Calculated properties

RbGaPH (#156) / PET-MAD-S 1.6 (machine-learned potential) / bulk modulus: 41 GPa
Ti2NbGe6, (001) surface slab, about 14 Å thick ({0001} on the underlying hexagonal axes), with Mo for the outermost Ti / GGA-PBEsol / density of states within about 0.2 eV of the Fermi level: 0.650 states/eV per atom
Ru2Co5Cu5 (#156), substitutional nickel on the copper site (site 3 of 5), 6.67% Ni / r2SCAN meta-GGA / density of states within about 0.4 eV of the Fermi level: 0.710 states/eV per atom / spin polarisation near the Fermi level: -20.46 % / net spin moment of the cell: 27.5 μB / largest spin moment on one atom: 1.931 μB
BeZn2Te2Se (#8) / PBE0+SOC / volume: 24.8 Å³ per atom